Calculated properties

According to MS2, SnPb3 (I-42d) (remark: doubtful: the cell and its end members may not have kept one structure) has a mixing energy relative to Sn and Pb in the I41/amd structure of 9.549 meV per atom.